{"compound": "orthorhombic KFr₃Cl₄", "space_group": "Cmmm", "method": "PBEsol", "Debye temperature (elastic) [K]": 119.8}
{"compound": "Zr2C", "space_group": "P-3m1", "method": "mBEEF", "calculated band gap Eg [eV]": 0.00}
{"compound": "monoclinic InCu₂Pd₈", "space_group": "C2/m", "system": "(100) surface, 6.6 Å film", "method": "HSE06", "calculated band gap Eg [eV]": 0.00}
{"compound": "monoclinic Ni₈PtCo₂", "space_group": "C2/m", "method": "PBEsol", "remark": "without LO-TO splitting", "highest Γ-point phonon frequency [cm⁻¹]": 278}